DFT results

Y3Sc2Sb3 (P63/mcm) by HSE06 → electronic DOS in a window of about ±0.4 eV centered on the Fermi energy 0.614 states/eV per atom, GH 44.26 GPa, polycrystalline Young's modulus (Hill) 110.8 GPa, single-crystal elastic constant C11 142.0 GPa, single-crystal elastic constant C12 65.96 GPa, single-crystal elastic constant C13 27.13 GPa
V, (111) film, about 8 Å thick, with Ta for the outermost V by LDA → electronic DOS in a window of about ±0.2 eV centered on the Fermi energy 1.472 states/eV per atom
AgBGeO4 (I-4), (100) surface plane, t_film = 9.7 Å by optB86b-vdW → ionization potential 5.56 eV
Sc2Te3 (Fddd), (100) surface plane, t_film = 8.1 Å by LDA → ionization potential 5.17 eV
Ba2Cu4Zn5 (C2/m), (100) surface plane, t_film = 10.2 Å by optPBE-vdW → electronic DOS in a window of about ±0.2 eV centered on the Fermi energy 0.445 states/eV per atom
Sc3RuGa2Al3 (P-62m), (10-10) surface, 5.7 Å film by HSEsol → computed band-gap energy 0.00 eV
CdHg2Zn2Te5 (C2) by PBEsol (remark: doubtful: the gap is so narrow that the bands may be inverted) → electron effective mass 0.02 m0
Sc4RhCo2Zn (R-3m), substitutional Pt impurity at the Rh site, 1-in-4 replacement by r²SCAN → substitution energy E_sub -0.80 eV
AgNi2GaF8 (Cmmm), (010) surface plane, t_film = 10.1 Å by HSE06 → ionization potential 7.32 eV
KHS (R3m), Sr substituting for K, 1 in 12 by MACE-MPA-0 (machine-learned potential) → substitution energy E_sub -1.56 eV
YAuSi (P31m), neutral Y vacancy, 27-site supercell, all Δμ = 0 relative to the elemental phases by HSE06 (remark: doubtful: it includes the strain energy of another functional's geometry) → defect formation energy 4.28 eV
WMo (Amm2), (010) surface plane, t_film = 8.9 Å by v2-sregTM (remark: doubtful) → electronic DOS in a window of about ±0.2 eV centered on the Fermi energy 0.864 states/eV per atom
YScCu2O2Se2 (P4mm), neutral Cu-on-Se antisite (site 2 of 2), 32-atom cell, from the pure elements by PBEsol → defect formation energy 3.34 eV
antiperovskite La3InO, neutral La vacancy, 40-site supercell, all Δμ = 0 relative to the elemental phases by MACE-MPA-0 (machine-learned potential) → defect formation energy 1.32 eV
SrCuGa2Al (I-4m2), (100) surface plane, t_film = 6.3 Å by PBEsol → computed band-gap energy 0.00 eV
Sr3SSe2 (P-3m1), (11-20) surface, 8.7 Å film by PET-OMat-S+D3(BJ) (machine-learned potential) → surface energy γ 0.91 J/m^2